low-density amorphous InGaZnO4 (5.24 g/cm³), In atom (bonded to 4 O at 2.03 to 2.11 Å), no defects, quench #1 by HSE06 on r2SCAN geometries (remark: such values missed their lab check, which had only other elements; a learned potential made the glass) → quadrupole coupling C_Q of ¹¹⁵In 287 MHz
amorphous InGaZnO_x (In/Ga/Zn molar ratio 2/1/1), In atom (bonded to 5 O; to 6 O without the defect; 2.62 Å from the defect) at an O vacancy holding one H (charge +1; as H on metal; the missing O was bonded to 3 In and 1 Zn; nearest metals Zn at 1.9 Å, In at 2.2 Å, In at 2.4 Å, In at 2.6 Å and In at 3.5 Å) by DFT-r2SCAN (remark: such values missed their lab check, which had only other elements; a learned potential made the glass) → quadrupole coupling C_Q of ¹¹⁵In 265 MHz, field-gradient asymmetry η 0.68
amorphous In-Ga oxide (In:Ga = 2:1), In atom (bonded to 6 O at 2.09 to 2.49 Å), defect-free, quenched sample 1 by HSE06 on r2SCAN geometries (remark: such values missed their lab check, which had only other elements; a learned potential made the glass) → quadrupole coupling C_Q of ¹¹⁵In 236 MHz
amorphous InGaZnO_x (In/Ga/Zn molar ratio 5/1/3), In atom (bonded to 6 O; to 5 O without the defect; 3.84 Å from the defect) at an O vacancy (charge 0; the missing O was bonded to 4 In; nearest metals In at 1.7 Å, In at 1.9 Å, In at 2.1 Å, In at 2.6 Å and Zn at 3.2 Å) by LAK on r2SCAN geometries (remark: such values missed their lab check, which had only other elements; a learned potential made the glass; it may ionize in a larger cell) → quadrupole coupling C_Q of ¹¹⁵In -158 MHz
amorphous InGaZnO_x (In/Ga/Zn molar ratio 10/1/1), In atom (bonded to 6 O at 2.13 to 2.40 Å), no defects, quench #4 by LAK on r2SCAN geometries (remark: such values missed their lab check, which had only other elements; a learned potential made the glass) → quadrupole coupling C_Q of ¹¹⁵In 201 MHz